Compound, Case, Functional, Remark, E − E(monoclinic film) [meV per formula unit]
tetragonal (P42/nmc) ZrO2 with La on 6.25% of the cation sites and compensating vacancies on 1.56% of the O sites, "clamped to the polar phase's (111) plane at +3% biaxial strain, in its own lowest orientation, one quasi-random Zr30La2O63 cell", HSE06 on r2SCAN+rVV10 geometries, "the same calculation in r2SCAN+rVV10 missed its lab check; the tetragonal cell is distorted, and is tetragonal only on average", 13.5
tetragonal (P42/nmc) Hf0.5Zr0.5O2 with La on 12.5% of the cation sites and compensating vacancies on 3.12% of the O sites, "clamped to the polar phase's (001) plane at -2% biaxial strain, in its own lowest orientation, one quasi-random Hf14Zr14La4O62 cell", r2SCAN+rVV10, "this method missed its lab check; the tetragonal cell is distorted, and is tetragonal only on average", -48.0
"gallium-doped Hf0.5Zr0.5O2, antipolar orthorhombic phase (Pbca), 12.5% of cation sites doped, 3.12% of oxygen sites vacant as compensation", "polar-phase (111) in-plane lattice, ε∥ = -2%, this phase in its lowest-energy epitaxial orientation, single quasirandom Hf14Zr14Ga4O62 supercell", HSE06 on r2SCAN+rVV10 geometries, not checked against measurements; the monoclinic phase is strongly distorted, 52.6